| formula | symmetry | case | theory | remark | result |
|---|---|---|---|---|---|
| Ta5AlSb2 | I4/mcm | (211) surface | r2SCAN+rVV10 | - | surface energy γ 2.1 J/m² |
| YScTe2Se2 | P21/c | - | r2SCAN | with spin-orbit coupling | decomposition energy (negative if stable) 81 meV/atom |
| Zn2TaN3 | Imm2 | - | r2SCAN | - | B_0 161 GPa |
| Ni2Nb3SbO12 | Cmm2 | - | r2SCAN+U | - | calculated density 5.78 g/cm³; decomposition energy (negative if stable) 30 meV/atom |